crystal; symmetry; theory; largest spin moment on one atom [μB]
nickel metaphosphate; P-1; DFT-HSE06; 1.726